Simulation summary

hydroxylated monoclinic ZrO2(-111), with 4.5 bridging OH per nm², reaction C4H12NOSi* + H2 → C4H13NOSi + H* at a full inhibitor layer of bis(dimethylamino)dimethylsilane (bound by SiMe2(NMe2)2 + H* → SiC4H12N* + C2H7N; 2.3 per nm²), 1.33 nm² cell by r2SCAN+rVV10 (remark: other bonds change too) → product-state length of the newly formed H–Zr bond 2.03 Å